[r2SCAN with spin-orbit coupling] As2TeSe2 [R-3m], temperature: 600, doping: 20: conductivity effective mass at an electron concentration of 10²⁰ cm⁻³ and 600 K = 0.17 m_0, maximum n-type power factor at 600 K (τ = 10 fs) = 67.1 μW/(cm K²), maximum n-type power factor along the best axis at 600 K (τ = 10 fs) = 85.1 μW/(cm K²), hole conductivity effective mass m*_c (p = 10²⁰ cm⁻³, T = 600 K) = 0.22 m_0, p-type power factor maximised over carrier concentration at 600 K for a 10 fs scattering time = 47.0 μW/(cm K²), maximum p-type power factor along the best axis at 600 K (τ = 10 fs) = 53.4 μW/(cm K²)
[r2SCAN] stannite Cu₂CdSiTe₄ [I-42m, tetragonal], temperature: 600, doping: 20: conductivity effective mass at an electron concentration of 10²⁰ cm⁻³ and 600 K = 0.29 m_0, Fermi surface complexity factor at 600 K for an electron concentration of 10²⁰ cm⁻³ = 2.2, maximum n-type power factor along the best axis at 600 K (τ = 10 fs) = 16.0 μW/(cm K²), hole conductivity effective mass m*_c (p = 10²⁰ cm⁻³, T = 600 K) = 0.54 m_0, N_v*K* for holes (p = 10²⁰ cm⁻³, T = 600 K) = 4.7, maximum p-type power factor along the best axis at 600 K (τ = 10 fs) = 41.5 μW/(cm K²)
[r2SCAN] KAuTe [Cmcm, orthorhombic], temperature: 600, doping: 20: conductivity effective mass at an electron concentration of 10²⁰ cm⁻³ and 600 K = 0.38 m_0, Fermi surface complexity factor at 600 K for an electron concentration of 10²⁰ cm⁻³ = 2.0, maximum n-type power factor along the best axis at 600 K (τ = 10 fs) = 37.8 μW/(cm K²), hole conductivity effective mass m*_c (p = 10²⁰ cm⁻³, T = 600 K) = 0.47 m_0, N_v*K* for holes (p = 10²⁰ cm⁻³, T = 600 K) = 6.4, maximum p-type power factor along the best axis at 600 K (τ = 10 fs) = 127.8 μW/(cm K²)
[r2SCAN] As₂Te₂Se [R-3m, rhombohedral], temperature: 600, doping: 20: conductivity effective mass at an electron concentration of 10²⁰ cm⁻³ and 600 K = 0.19 m_0, Fermi surface complexity factor at 600 K for an electron concentration of 10²⁰ cm⁻³ = 21.9, maximum n-type power factor along the best axis at 600 K (τ = 10 fs) = 150.2 μW/(cm K²), hole conductivity effective mass m*_c (p = 10²⁰ cm⁻³, T = 600 K) = 0.26 m_0, N_v*K* for holes (p = 10²⁰ cm⁻³, T = 600 K) = 10.2, maximum p-type power factor along the best axis at 600 K (τ = 10 fs) = 94.4 μW/(cm K²)